Simulation summary

amorphous InGaZnO4 (cooled at 3 K/ps), H atom (neighbours Zn at 1.65 Å (which has 3 O), Zn at 1.95 Å (5 O); nearest O at 2.69 and 2.78 Å) at an O vacancy holding one H (charge 0; as H on metal; the missing O was bonded to 1 In, 1 Ga and 1 Zn; nearest metals Ga at 2.0 Å, In at 2.0 Å, Zn at 2.1 Å, Zn at 2.8 Å and Ga at 3.0 Å)
functional: LAK on r2SCAN geometries
remark: not checked against measurements; a learned potential made the glass; it may ionize in a larger cell; this form is never the stable one in HSE06
isotropic ¹H hyperfine coupling: 147 MHz
principal ¹H hyperfine value (smallest in size): 144 MHz
principal ¹H hyperfine value (middle in size): 145 MHz
principal ¹H hyperfine value (largest in size): 152 MHz